First-principles data

Q: What does DFT-PBEsol give for bismuth incorporated on the molybdenum sublattice (Bi_Mo) (site 2 of 6) in Mo6Nb2CN7 (space group P3m1) (4.17% Bi substitution)?
A: The lattice parameter along the a axis is 2.878 Å, the c-axis lattice parameter is 22.86 Å, the mean dopant-site bond length (CN = 6) is 2.411 Å and the volumetric strain based on volume per atom is 1.921 %.